Simulation summary

Task: estimate the optB88-vdW//rev-vdW-DF2 result for the reaction Rh(acac)(CO)2* + H* → Rh(CO)2* + Hacac* on Rh(211) precovered with 11.2 H per nm² (1.78 nm² cell, Hacac: acetylacetone (enol), acac: acetylacetonate) (remark: the same calculation in rev-vdW-DF2 missed its lab check on clean surfaces' barriers; the barrier may be too low, as DFT didn't follow the whole path; DFT didn't follow the whole path).
Answer: activation barrier with respect to the separately adsorbed reactants 0.41 eV

Task: estimate the r2SCAN+rVV10//rev-vdW-DF2 result for the reaction Ir(hfac)* + O* → Ir(CF3C(O)CC(CF3)O)* + OH* on Ir(100) (hfac: hexafluoroacetylacetonate) (remark: the same calculation in rev-vdW-DF2 missed its lab check).
Answer: activation barrier with respect to the separately adsorbed reactants 1.23 eV

Task: estimate the optB88-vdW//rev-vdW-DF2 result for the reaction Hf(CH3O)(MeCp)2(CH3)* + H* → Hf(CH3O)(MeCp)2* + CH4* on Si-terminated HfSi(210) (axes b < c < a) (remark: the same calculation in rev-vdW-DF2 missed its lab check).
Answer: activation barrier with respect to the separately adsorbed reactants 1.87 eV

Q: What does optB88-vdW//rev-vdW-DF2 give for the reaction Ru(dmbd)(CO)3* + O* → Ru(CO)3* + CH3C(CH2)C(CH3)CH2O* on Ru(10-15) (dmbd: 2,3-dimethylbutadiene) (remark: the same calculation in rev-vdW-DF2 missed its lab check; the barrier may be far too high, as the path may not begin at the reactant's lowest pose)?
A: The activation barrier with respect to the separately adsorbed reactants is 1.88 eV.

Task: estimate the r2SCAN+rVV10//rev-vdW-DF2 result for the reaction Mo((CH3)3CN)2(N(CH3)2)2* + H* → Mo((CH3)3CN)2(N(CH3)2)* + HN(CH3)2* on Si-terminated Mo5Si3(110) (remark: the same calculation in rev-vdW-DF2 missed its lab check; the saddle is only one stage's, and another may be higher; DFT didn't follow the whole path).
Answer: activation barrier with respect to the separately adsorbed reactants 1.66 eV

Q: What does r2SCAN+rVV10//rev-vdW-DF2 give for the reaction cyclo[CH(O)CH2CH2CHCHCH2CH2CH]* + O* → cyclo[C(O)CH2CH2CHCHCH2CH2CH]* + OH* on Pt(111) (remark: the same calculation in rev-vdW-DF2 missed its lab check)?
A: The activation barrier with respect to the separately adsorbed reactants is 1.74 eV.

Task: estimate the rev-vdW-DF2 result for the reaction Ni(dmap)2* + H* → Ni(dmap)* + Hdmap* on Ni/Si-terminated NiSi(111) (Hdmap: 1-dimethylamino-2-propanol, dmap: 1-dimethylamino-2-propoxide) (remark: this method missed its lab check; the saddle is only one stage's, and another may be higher; the barrier may be far too high, as the path may not begin at the reactant's lowest pose; DFT didn't follow the whole path).
Answer: activation barrier with respect to the separately adsorbed reactants 3.20 eV

Task: estimate the optB88-vdW//rev-vdW-DF2 result for the reaction CH3O* + NH3* → CH3OH* + NH2* on the Hf/N-terminated HfN(100) surface (remark: the same calculation in rev-vdW-DF2 missed its lab check; a lower minimum lies just before the saddle).
Answer: activation barrier with respect to the separately adsorbed reactants 1.02 eV

Q: What does r2SCAN+rVV10//rev-vdW-DF2 give for NH3_ads + F_ads → NH2_ads + HF_ads on mixed Al/Cu-terminated θ-CuAl2(101) (remark: the same calculation in rev-vdW-DF2 missed its lab check; a lower minimum lies just before the saddle)?
A: The activation barrier with respect to the separately adsorbed reactants is 1.47 eV.

Q: What does optB88-vdW//rev-vdW-DF2 give for the reaction Al(CH3)2ClI* + Cu* → Al(CH3)ClI* + Cu(CH3)* on Al/Cu-terminated η2-CuAl(001) (axes b < c < a) (remark: the same calculation in rev-vdW-DF2 missed its lab check)?
A: The activation barrier with respect to the separately adsorbed reactants is 1.28 eV.

Task: estimate the RPBE//rev-vdW-DF2 result for the surface reaction CH3C(CH2)O(ads) + O(ads) → CH3C(CH)O(ads) + OH(ads) on W(110).
Answer: activation barrier with respect to the separately adsorbed reactants 1.38 eV

Q: What does optB88-vdW//rev-vdW-DF2 give for the reaction Mo(acac)3* + O* → Mo(acac)2* + CH3C(O)2CHC(CH3)O* on Mo(110) precovered with 6.8 O per nm² (1.75 nm² cell, acac: acetylacetonate) (remark: the same calculation in rev-vdW-DF2 missed its lab check on clean surfaces' barriers; a lower path, on which other bonds change too, may exist)?
A: The activation barrier with respect to the separately adsorbed reactants is 1.79 eV.

Task: estimate the RPBE//rev-vdW-DF2 result for the reaction ZrCpCl3* + Al* → ZrCpCl2* + AlCl* on Al-terminated D023-ZrAl3(110).
Answer: activation barrier with respect to the separately adsorbed reactants 0.59 eV

Task: estimate the optB88-vdW//rev-vdW-DF2 result for the reaction Sc(Me-amd)Cp2* + H* → ScCp2* + HMe-amd* on Al/Sc-terminated Al3Sc(111) precovered with 6.9 H per nm² (2.03 nm² cell, HMe-amd: N,N'-dimethylacetamidine, Me-amd: N,N'-dimethylacetamidinate) (remark: the same calculation in rev-vdW-DF2 missed its lab check on clean surfaces' barriers; the layer rearranges into a higher form than its reference, and a lower one may exist; the search may have missed a lower arrangement of the layer; only an estimate, as no saddle converged).
Answer: activation barrier with respect to the separately adsorbed reactants 2.37 eV

Q: What does rev-vdW-DF2 give for the surface reaction CH3NC(CH3)NC(ads) + O(ads) → CH2NC(CH3)NC(ads) + OH(ads) on Co(0001) (remark: this method missed its lab check)?
A: The activation barrier with respect to the separately adsorbed reactants is 1.32 eV.